formula & space group & functional & atomic volume [Å³/atom] \\
\hline
Pb$_{4}$Bi & R-3m, no. 166 & r2SCAN+rVV10 & 30.6 \\
Na$_{6}$CdO$_{4}$ & P6$_{3}$mc, no. 186 & DFT-r2SCAN & 14.2 \\
Cu$_{3}$S$_{2}$ & P-42$_{1}$m, no. 113 & DFT-r2SCAN & 15.3 \\
MgIn$_{2}$Se$_{4}$ & R-3m, no. 166 & r2SCAN+rVV10 & 27.0 \\